Within r2SCAN molecular dynamics, the recoil ejection of TiO from the surface of initially bare TiN(100), then modified (N replaced by O: 1.4 per nm²) (kick along the outward normal to the group TiO as a whole with ligands that it shared with its neighbours, which has 4 Ti-N and 4 O-Ti bonds to the surface and whose Ti lies 0.20 Å below the highest atom, 0.71 nm² cell at 0 K) (remark: not checked against measurements) is found to have an estimated outward kinetic energy of the ejected TiO after a recoil of 11.17 eV of 0.58 eV and an estimated outward kinetic energy of the ejected TiO after a recoil of 17.78 eV of 6.88 eV.